r2SCAN meta-GGA predicts that a dilute Pd solute in hexagonal WC (P-6m2) has a ΔH_sol(Pd on W site) of 3.41 eV, a solution energy of Pd on the W site at saturation of 3.49 eV, a volume change per Pd atom substituting for W of 0.8 Å³ and a binding energy between a vacancy and substitutional palladium on the tungsten site of 1.23 eV.